When a (001)-oriented anatase TiO$_2$/HfO$_2$ superlattice (3 and 1 cation planes in turn, stress-free, space group C2, the ideal anatase cell's axes a ≤ b) is calculated with PBEsol on r2SCAN+rVV10 geometries (remark: not checked against measurements; its symmetry isn't settled), the site-averaged aa component of the O Born effective charge tensor is -3.06 e, the bb component of the Born effective charge tensor averaged over O sites is -3.06 e and the mean Born effective charge Z*$_{cc}$ of O is -2.72 e.
When substitutional Cu in diamond cubic silicon (charge +1, spin 1, about C3v symmetry, nucleus: Cu with 4 Si at 2.35 to 2.42 Å, part of the defect and with the most spin) is calculated with PBEsol on HSE06 geometries (remark: not checked against measurements; the ground state is unsure; rough, as it's sensitive to the k-mesh), the ⁶³Cu NQCC (eQV_zz/h) is -27.3 MHz.
We ran r2SCAN meta-GGA on amorphous indium gallium zinc oxide (In:Ga:Zn = 3:1:1 in atomic ratio) with interstitial fluorine (charge: -1, species: fluoride, F neighbors: In 2.23 Å, In 2.35 Å, In 2.53 Å) (remark: a learned potential made the glass) and found that its highest harmonic frequency from a partial Hessian of the defect atoms only is 314 1/cm and its Bader charge of that F is -0.82 e.
When an added chlorine atom in amorphous Ti$_{35}$Si$_{22}$N$_{43}$ (ensemble average over cells, tunneling effects ignored) is calculated with r2SCAN + harmonic transition-state theory (remark: not checked against measurements; a most stable site has a host atom moved to another place, and a lower one may have been missed; mostly host atoms move at a saddle, so the prefactor is poor; the glass itself settled at a site, which makes this unsure; the chain of hops may not join up in DFT; for H in metallic glasses such barriers are mostly above the measured ones; a learned potential made the glass; may be off by several orders of magnitude), the log10 of the diffusion coefficient in m²/s at 25 °C is -71.9, the log10 of the diffusion coefficient in m²/s at 100 °C is -58.8 and the log10 of the diffusion coefficient in m²/s at 400 °C is -35.7.